Calculated properties

Formula  Space group  Case  Theory  Remark  Result
AlN(10-10) passivated with one NH2 group on every outermost Al and one H atom on every outermost N  -  band of the antisymmetric N-H stretch of NH2 bonded to Hf (2 modes per cell) at the reacting site before the step N-H* + N-Hf(NH2)3* → (N)2Hf(NH2)2* + NH3 (earlier: HfCl4 binds at N-H and loses Cl as HCl, then NH3 replaces the grafted group's Cl with NH2, releasing HCl (three times)), 0.9 nm² supercell  rev-vdW-DF2  -  mean internuclear distance r of the bonds taking part in the stretch 1.022 Å
non-crystalline MgAl2O4  -  reaction Mg-O + HF → Mg-F + H-O of one molecule with one Mg-O bond, avg. over 3 typical bond sites  r²SCAN on r²SCAN+rVV10 geometries  the same calculation in r2SCAN+rVV10 missed its lab check on reaction energies; a learned potential made the glass; the search is unsure in glasses with a metal; many such bonds gave no path  energy change on reaction, starting from the free gas and the gas-free glass (negative when favoured) -0.69 eV
the gas-phase dissociative electron attachment e⁻ + HfCl4(NCMe) → HfCl3(NCMe)⁻ + Cl  -  NCMe: acetonitrile  ωB97M-V//ωB97X-D3(BJ)  not checked against measurements  thermochemical threshold at 0 K 1.90 eV
fluorine substituting for oxygen in amorphous InGaZnO4  -  site-averaged value  DD-PBE0 + transition-state theory with r²SCAN prefactors  a learned potential made the glass; not checked against measurements; a lower hop is often missed; one hop doesn't show how mobile it is  log10 Γ for the lowest-barrier hop of F to another site, Γ in s⁻¹, q = +1, 100 °C -11.2; log10 Γ for the lowest-barrier hop of F to another site, Γ in s⁻¹, q = +1, 250 °C -4.1; log10 Γ for the lowest-barrier hop of F to another site, Γ in s⁻¹, q = +1, 400 °C -0.2
amorphous oxide of In and Zn in the atomic ratio 1:3  -  Zn atom (bonded to 4 O; 2.94 Å from the defect) at an O vacancy (charge +2; the missing O was bonded to 4 Zn; nearest metals Zn at 1.9 Å, Zn at 2.1 Å, Zn at 2.4 Å, Zn at 2.9 Å and Zn at 2.9 Å)  HSE06 on r²SCAN geometries  such values missed their lab check; a learned potential made the glass; the sign means little, as η is near 1  QCC C_Q for Zn-67 20.1 MHz
α-aluminium oxide  R-3c  Zn_Al-N_O pair, ground-state structure at each charge state q  hybrid DFT (HSE06)  the supercell may bias an open shell's anisotropy; not checked against measurements  Fermi level above EV at which the stable charge state changes between 0 and -1, for a hydrostatic volume change of -1.5% 2.046 eV; Fermi level above EV at which the stable charge state changes between 0 and -1, for a hydrostatic volume change of +1.5% 2.043 eV; CTL (0/-1) referenced to the valence band edge, -2% in-plane biaxial strain on (001) 2.059 eV; CTL (0/-1) referenced to the valence band edge, +2% in-plane biaxial strain on (001) 1.848 eV; (0/-1) charge transition level above the VBM at -1% strain under uniaxial stress along [100], most favorable defect orientation 2.057 eV; (0/-1) charge transition level above the VBM at +1% strain under uniaxial stress along [100], most favorable defect orientation 2.029 eV
isolated slab with 6 metal-atom layers built from bulk P21/c ZrO2 in the (001) orientation  -  3 H2O(ads) per side per cell, cell area 27 Å²  HSE06 on r²SCAN+rVV10 geometries  not checked against measurements; sensitive to the arrangement of H; the k-mesh can miss a band edge  IP (average of both sides) 6.93 eV; mean electron affinity of the two faces 1.49 eV
hydrogenated amorphous carbon (a-C:H) with 36% H (modelled as C96H54)  -  reaction C=C + HBr → C(Br)-CH of one molecule with one C=C bond, at one 1.37 Å bond picked for a low product, with the attacked C bonded to 1 H and 2 C, and the double bond's other C to 3 C at angles of 108° and 127° to the bond  PBE0-D3(BJ) on r²SCAN+rVV10 geometries  the glass is a bond-switching model; the molecule is no longer intact at the start  calculated Eg (supercell, Γ, pre-reaction complex) 2.33 eV
amorphous In-Ga-Zn oxide (In:Ga:Zn = 3:2:1)  -  Zn atom (bonded to 5 O; 2.75 Å from the defect) at interstitial H (charge -1; as H on metal; nearest metals In at 1.8 Å, Ga at 2.5 Å, Zn at 2.7 Å, In at 3.0 Å and Ga at 3.1 Å)  DFT (r2SCAN)  such values missed their lab check; a learned potential made the glass; usually not the lowest form at this charge  QCC C_Q for Zn-67 -22.8 MHz; electric field gradient asymmetry parameter 0.64
a-Al2O3/a-InGaZnO4 stack  -  Fe on Ga's site with added H (charge +1; spin moment 5 μB; 1.6 Å into the amorphous InGaZnO4 from the interface; nearest its centre are Zn at 1.5 Å, O at 1.6 Å and O at 2.0 Å) in a stack  PBEsol on HSE06 geometries  atoms' shifts narrowly missed their lab check; one small model of the interface  initial-state Zn 2p XPS shift produced by the defect at a single atomic site 1.5 Å from its center 0.49 eV; initial-state O 1s XPS shift produced by the defect at a single atomic site 1.6 Å from its center 1.64 eV; initial-state O 1s XPS shift produced by the defect at a single atomic site 2.0 Å from its center 0.44 eV; initial-state O 1s XPS shift produced by the defect at a single atomic site 2.1 Å from its center 0.67 eV; initial-state O 1s XPS shift produced by the defect at a single atomic site 2.2 Å from its center 0.33 eV; initial-state O 1s XPS shift produced by the defect at a single atomic site 2.7 Å from its center 0.48 eV
zinc- and tin-codoped wurtzite GaN, with 25% and 25% of cation sites occupied, respectively  -  stress-free, single Ga24Zn12Sn12N48 special quasirandom structure, collective polarization reversal through the hexagonal-BN-like intermediate  DFT (r2SCAN)  the same calculation in r2SCAN+rVV10 missed its lab check; real films switch at far lower fields  intrinsic coercive field from max. dE/dP along the path, forward switching 29.1 MV/cm; theoretical intrinsic coercivity from the steepest slope of the polarization-reversal path, backward 29.1 MV/cm
MeOH adsorbed on fluorinated bixbyite Y2O3(111), with 9.3 F per nm²  -  molecular adsorption, coverage 0.52 nm⁻²  r²SCAN+rVV10  not checked against measurements; one of several forms of this termination  adsorbate binding energy Eb (more negative = stronger binding) -0.96 eV